Within rev-vdW-DF2, TiCl4 adsorbed on bare Ta(110) (coverage 0.81 per nm², intact) is found to have a shortest bond from adsorbate Ti to surface Ta of 2.64 Å.